DFT results

Si, germanium–nitrogen defect pair (Ge_Si–N_Si), charge 0, C3v symmetry
functional: PBEsol at r²SCAN's lattice
average N–Si bond length (3 bonds of the defect N, 64-site supercell, single k-point): 1.863 Å